First-principles data

Within rev-vdW-DF2, CF on clean Ir(111) (molecular adsorption, coverage 0.98 nm⁻²) is found to have a shortest C-Ir bond length between adsorbate and surface of 2.02 Å.